Simulation summary

Crystal & Symmetry & Theory & Computed band gap [eV] \\
\hline
trigonal Ba6CuAg & P-31c, no. 163 & DFT-r2SCAN & 0.00 \\